Computed values

We ran r2SCAN-D4//ωB97X-D3(BJ) on the gas-phase dissociative ionization e⁻ + MnS2 → MnS + S⁺ + 2 e⁻ (remark: not checked against measurements) and found that its thermochemical threshold energy at 0 K is 13.48 eV.

We ran PBE0-D3(BJ)//ωB97X-D3(BJ) on the gas-phase dissociative ionization e⁻ + CF3OO → CF3O + O⁺ + 2 e⁻ (parent molecule: trifluoromethylperoxyl radical) (remark: not checked against measurements) and found that its thermochemical threshold energy at 0 K is 16.45 eV.

When the gas-phase electron-impact dissociative ionization Si(SiCl3)Cl2 + e⁻ → SiCl3⁺ + SiCl2 + 2e⁻ is calculated with ωB97M-V//ωB97X-D3(BJ) (remark: not checked against measurements), the thermochemical threshold energy at 0 K is 9.17 eV.

We ran B2GP-PLYP-D3(BJ)//ωB97X-D3(BJ) on the gas-phase dissociative electron attachment e⁻ + InMe3(CO) → InMe2(CO)⁻ + CH3 (remark: not checked against measurements) and found that its thermochemical threshold energy at 0 K is 1.49 eV.

When electron-impact dissociative attachment of CF2I2 gas forming CF2I and I⁻ is calculated with PBE0-D3(BJ)//ωB97X-D3(BJ) (remark: not checked against measurements), the thermochemical threshold energy at 0 K is -1.02 eV.

We ran B2GP-PLYP-D3(BJ)//ωB97X-D3(BJ) on the fragmentation of an isolated (CF3)2CO molecule into CF3CO⁻ and CF3 upon electron attachment (parent molecule: hexafluoroacetone) (remark: not checked against measurements) and found that its thermochemical threshold energy at 0 K is 1.90 eV.

We ran ωB97M-V//ωB97X-D3(BJ) on the gas-phase dissociative ionization e⁻ + AgMe → Ag⁺ + CH3 + 2 e⁻ (remark: not checked against measurements) and found that its thermochemical threshold energy at 0 K is 9.13 eV.

When the polar dissociation of an isolated TiCl4(PH3) molecule to TiCl4⁻ and PH3⁺ by electron impact is calculated with ωB97M-V//ωB97X-D3(BJ) (remark: not checked against measurements), the thermochemical threshold energy at 0 K is 6.86 eV.

When the dissociative (e,2e) reaction of gas-phase YCl2Br leading to neutral YClBr and the Cl⁺ ion is calculated with r2SCAN-D4//ωB97X-D3(BJ) (remark: not checked against measurements), the thermochemical threshold energy at 0 K is 18.36 eV.

When the process e⁻ + Zn(SiCl3)Cl → ZnCl + SiCl3⁻ (dissociative attachment, gas phase) is calculated with PBE0-D3(BJ)//ωB97X-D3(BJ) (remark: not checked against measurements), the thermochemical threshold energy at 0 K is 0.16 eV.

We ran r2SCAN-D4//ωB97X-D3(BJ) on ion-pair production in the gas phase (e + MoClBr3 → MoClBr2⁺ + Br⁻ + e) (remark: not checked against measurements) and found that its thermochemical threshold energy at 0 K is 8.32 eV.

When the gas-phase dissociative ionization e⁻ + GeH3(SH) → GeH2(SH) + H⁺ + 2 e⁻ is calculated with r2SCAN-D4//ωB97X-D3(BJ) (remark: not checked against measurements), the thermochemical threshold energy at 0 K is 16.90 eV.